Simulation summary

CaCu5-type YNi5 / rev-vdW-DF2 / total magnetic moment per atom 0.22 μB/atom
Ni1 P1 S3 in C2/m, ε_biax = -0.5% in the (001) plane / r2SCAN meta-GGA / total magnetic moment per atom 0.00 μB/atom
Nb1 O6 Pb1 Ru2 in P4/mmm / DFT (PBEsol) (remark: doubtful) / total magnetic moment per atom 0.00 μB/atom
Co1 Ni9 Pt2 in P4/mmm / WC / total magnetic moment per atom 0.70 μB/atom
Cu2 Ni1 S8 Ti3 in R-3m / DFT-LDA / total magnetic moment per atom 0.00 μB/atom
Co1 Ta1 W2 in F-43m, ε_biax = +2% in the (001) plane / DFT (PBEsol) (remark: not the ground state) / total magnetic moment per atom 0.39 μB/atom
Bi2 Fe1 Lu1 O6 in R-3, at 20 GPa / HSE06 hybrid DFT / total magnetic moment per atom 0.10 μB/atom
Co1 Fe3 Ni5 Pt3 in Pmm2 / r2SCAN meta-GGA / total magnetic moment per atom 1.38 μB/atom